Calculated properties

Calculations on a hexagonal Hf5CuPb3(21-30) slab [P63/mcm] with DFT (r2SCAN) yield a work function of 4.23 eV.
Calculations on the (0001) surface of Mg3In [R-3m] with r2SCAN+rVV10 yield a work function of 3.80 eV.
With DFT (r2SCAN), we obtain for a hexagonal Ta7Ru6B8(12-31) slab [P6/m] a work function of 4.63 eV.
Calculations on a hexagonal Lu3In(0001) slab [P63/mmc] with DFT (r2SCAN) yield a work function of 3.71 eV.
With r2SCAN+rVV10, we obtain for the (210) surface of HfTiN2 [P4/mmm] a work function of 2.76 eV.
With r2SCAN+rVV10, we obtain for the (001) surface of SbTe5 [P2/m] a work function of 4.76 eV.
With DFT (r2SCAN), we obtain for a tetragonal Sc2CdGe2(1 1 0) slab [P4/mbm] a work function of 3.95 eV.
With DFT (r2SCAN), we obtain for a monoclinic W3GaAl3Ge2(2 0 1) slab [C2] a work function of 4.59 eV.
With DFT (r2SCAN), we obtain for the (20-21) surface of Ta2N [P-31m] a work function of 3.64 eV.
Calculations on an orthorhombic Ba3ZnAl4(0 1 0) slab [Pmmn] with DFT (r2SCAN) yield a work function of 1.63 eV.
With DFT (r2SCAN), we obtain for the (102) surface of Gd2BiO2 [I4/mmm] a work function of 3.62 eV.
With DFT (r2SCAN), we obtain for an orthorhombic Nd3Cu4Ge4(1 2 1) slab [Immm] a work function of 3.77 eV.
Calculations on an orthorhombic YZr4N5(1 0 5) slab [Immm] with DFT (r2SCAN) yield a work function of 1.87 eV.
Calculations on the (001) surface of WRh [Pmma] with DFT (r2SCAN) yield a work function of 4.89 eV.
With DFT (r2SCAN), we obtain for a 4H-barium ruthenate(10-10) slab a work function of 2.71 eV.
With DFT (r2SCAN), we obtain for a monoclinic ScTi2O5(1 1 -2) slab [C2/c] a work function of 3.85 eV.
With DFT (r2SCAN), we obtain for the (001) surface of TaNb2O6 [P42/mnm] a work function of 3.17 eV.
Calculations on an orthorhombic Dy2Ta3Ge4(0 1 1) slab [Pnma] with DFT (r2SCAN) yield a work function of 3.68 eV.
Calculations on a cubic TiTc2Sb(1 1 0) slab [Fm-3m] with r2SCAN+rVV10 yield a work function of 4.37 eV.
With DFT (r2SCAN), we obtain for a cubic Sc3GaO(1 1 0) slab [Pm-3m] a work function of 2.83 eV.
With DFT (PBEsol), we obtain for a Heusler CuAuZn2(3 3 1) slab a work function of 4.61 eV.
With r2SCAN+rVV10, we obtain for a tetragonal La2SnTe(0 0 1) slab [I41/amd] a work function of 3.62 eV.
With r2SCAN+rVV10, we obtain for the (021) surface of Sc3S [Cmcm] a work function of 3.24 eV.
With DFT (r2SCAN), we obtain for a tetragonal Zr8Pd3In(0 0 1) slab [P4/mmm] a work function of 4.24 eV.